Calculated properties

Formula, Symmetry, System, Method, Remark, Result
lone Au adatom on biaxially stretched single-layer WSe₂ (3% tensile strain), -, -, DFT-PBEsol, the same calculation in r2SCAN+rVV10 missed its lab check on barriers, minimum activation energy for surface diffusion by hopping 0.103 eV
the gas-phase protolysis MoBr4 + H2O2 → Mo(OOH)Br3 + HBr, -, -, r²SCAN-D4//ωB97X-D3(BJ), the same calculation in ωB97M-V missed its lab check on activation energies, transition-state enthalpy relative to the separated reactants at 298 K for the triplet pathway -3.6 kJ/mol
monoclinic zirconium(IV) oxide, -, "ruthenium dopant on a zirconium site (RuZr), charge +1, spin 3/2, about C1 symmetry, nucleus: O with 1 Ru at 1.91 Å and 2 Zr at 2.26 to 2.27 Å, 1.91 Å from the atom with the most spin", DFT-HSE06, -, integrated p spin density inside the atomic PAW sphere 0.166 electrons
amorphous InGaZnO₄ with 6.9 OH/nm², -, "band of the Ga-O stretch of O bonded to Ga and W (one mode per cell) at the reacting site before the step O-WF5* + H2O → O-WF4(OH)* + HF (earlier: WF6 binds at O-H and loses F as HF), cell covering 1.2 square nanometres", r²SCAN+rVV10, "not checked against measurements; one small patch, and a learned potential made the glass; less sure, as it couples to atoms that were held", absolute IR intensity A per cell (E-field perpendicular to the surface) 6.9 km/mol
tetragonal strontium titanium trioxide, No. 140, "palladium dopant on a titanium site (PdTi), charge -1, spin 1/2, about C1 symmetry, nucleus: Pd with 6 O at 1.99 to 2.13 Å, part of the defect and with the most spin", PBEsol on HSE06 geometries, "transition-metal guests' couplings missed their lab check; some of the distortion may be the host's own; the orbital term is left out, and may be large", b(¹⁰⁵Pd) [A∥ = a + 2b] -34.5 MHz
perovskite BaTiO3 with 1 Nd for Ba and 1 Al for Ti in 8 formula units, -, "one quasi-random cell, stress-free, space group R3m, pseudocubic axes a ≤ b ≤ c", DFT-PBEsol, "not checked against measurements; the cell is polar, so this may be a frozen ferroelectric's response; includes local shifts around the defects", ionic contribution to the polarization based on formal charges 15.7 μC/cm2
B_Ta substitutional defect in amorphous TaB₂, -, averaged over the different sites, PBEsol on r²SCAN geometries, not checked against measurements; a learned potential made the glass; sites were chosen for an easy hop of the host's atom, jump barrier into an adjacent tantalum vacancy 0.92 eV
"In-Ga-Zn oxide (amorphous, 10:1:1 metal atomic ratio)", -, "O atom (bonded to 2 In and 1 Ga; 2.59 Å from the defect) at interstitial H (charge -1; as a hydroxyl; nearest metals Zn at 2.5 Å, In at 2.6 Å, In at 2.8 Å, In at 2.9 Å and In at 3.3 Å)", DFT-r2SCAN, "such values missed their lab check; a learned potential made the glass; it may ionize in a larger cell; metals trap two of the electrons, and in HSE06 such forms are almost never as stable as charge +1", oxygen-17 quadrupolar coupling C_Q 4.91 MHz; quadrupole asymmetry parameter η 0.74
F diffusion along the coincidence interface of Rh(111) with Si-terminated 3C-SiC(111), -, "4:3 lattice match, 30° rotation, strains of 0.7% and 0.7% in SiC", DFT-PBEsol, the same calculation in r2SCAN missed its lab check; an idealized interface, ΔE_sub of F relative to the most stable F state there 0.00 eV; ΔE(F_Rh–V_Rh) vs. the lowest-energy F configuration there 0.46 eV; energy of the F interstitial relative to the lowest-energy F configuration there 1.37 eV
monoclinic HfO2, P21/c, "In on Hf's site next to Zr on Hf's site, charge +1, spin 1, about C1 symmetry, nucleus: Zr with 7 O at 2.04 to 2.22 Å, part of the defect, 2.15 Å from the atom with the most spin", DD-PBE0 on HSE06 geometries, the isotropic part is numerically unsure by about 3 MHz; the isotropic part lacks core polarization, isotropic ⁹¹Zr HFCC 5.51 MHz
"Ge(100)-(2×1), with one H on each dimer atom", -, "etch step H(g) → H (on the site's neighbour Ge), with the surface's Ge-Ge parted (the first reaction of H• near the Ge-Ge back bond of (*Ge)2GeH2; once the site has reacted with 1 H2), 1.28 nm² cell", RPBE//r²SCAN+rVV10, not checked against measurements, energy change on forming the product from the separated reactants -0.85 eV
"CO on OH/H-terminated GaN(101̄0), one OH per top Ga and one H per top N", -, "coverage 1.01 per nm², reacted: CHO2 (with OH from the surface, on Ga)", HSE06-D3//r²SCAN+rVV10, not checked against measurements; other products may be lower, "energy of reactive adsorption from the gas phase, negative for exothermic adsorption -0.38 eV"
Ge4Se3S, P-1, "Bi on Se's site, an ordered alloy, on the 2i site with 3 Ge neighbours at a mean 2.57 Å", r²SCAN+rVV10, -, "unpaired electron count at charge 0 1; unpaired electron count at charge -1 0.0; on-site magnetic moment of Bi in the 0 charge state, integrated over the PAW sphere 0.27 Bohr magnetons"
In-Ga-O in the amorphous phase (In:Ga at. ratio 2:1), -, "In atom (bonded to 5 O at 2.00 to 2.18 Å) (the higher in coupling of 2 such), pristine structure from quench run 8", r²SCAN with semicore states, "such values missed their lab check, which had only other elements; a learned potential made the glass", C_Q(¹¹⁵In) 155 MHz
zinc-blende CdTe, F-43m, "Nb on Cd's site, in the growth that favours it most, with chemical potentials relative to the elements of -0.17 eV for Nb and -0.18 eV for Cd", r²SCAN+rVV10 with HSE06 band edges, the defect may not keep this charge in a larger cell; not checked against measurements, defect formation energy of the +3 charge state for EF at the valence band edge 0.70 eV
elemental silicon-I, -, "substitutional platinum paired with substitutional zinc (PtSi–ZnSi), charge -1, spin 1/2, about Cs symmetry, nucleus: Pt with 3 Si at 2.32 to 2.34 Å and 1 Zn at 2.54 Å, part of the defect and with the most spin", DFT-HSE06, "transition-metal guests' couplings missed their lab check; sensitive to the k-mesh; much of the isotropic part may be the PAW potential's error; rough, as it's sensitive to the k-mesh; the orbital term is left out, and may be large", A_iso(¹⁹⁵Pt) -335 MHz